First-principles data

Formula & System & Method & Remark & Result \\
\hline
Ga on As's site near the interface of Al2O3 on As-terminated GaAs(001) & 3.4 Å into the GaAs from interface 2, the lower As-terminated (001) face of GaAs against Al2O3, at a site bonded to 4 Ga & TASK & one site in one model; the same calculation in HSE06 missed its lab check & (-1/-2) charge transition level above the VBM of GaAs 0.74 eV \\
near-interface oxygen vacancy in the HfO2/Ga-terminated GaAs(001) stack & 3.5 Å into the amorphous HfO2 from interface 2, the lower cation-terminated (001) face of GaAs against HfO2, at a site bonded to 2 Hf & TASK & one site in one model; one charge is only metastable; the same calculation in HSE06 missed its lab check & (+1/0) charge transition level above the VBM of GaAs 2.17 eV \\